First-principles data

Yttrium at an interstitial site (Y_i) in diamond cubic Si (charge +1, spin 1, about C3v symmetry, nucleus: Y with 10 Si at 2.56 to 2.87 Å, part of the defect and with the most spin) was studied in HSE06 (remark: the ground state is unsure), where its net spin on the atom (in its Voronoi cell) equals 0.338 electrons, its net s spin on the atom (in its PAW sphere) equals 0.005 electrons, its net p spin on the atom (in its PAW sphere) equals 0.023 electrons, its net d spin on the atom (in its PAW sphere) equals 0.311 electrons and its net f spin on the atom (in its PAW sphere) equals 0.001 electrons.
the aqueous conversion of [Y(H2PO4)(H2O)7]²⁺ (square antiprismatic, singlet, ligand bound by 1 phosphoryl O, protonated at phosphoryl O ×2) to [Y(H2PO4)(H2O)8]²⁺ (tricapped trigonal prismatic, singlet, ligand bound by 1 phosphoryl O, protonated at phosphoryl O ×2) (balanced by liquid water; ligand, in any protonation state: phosphate) was studied in PBE0-D3(BJ)/SMD//B3LYP-D4 with no outer waters (remark: not checked against measurements), where its standard Gibbs energy change at 25 °C equals 16.9 kJ/mol.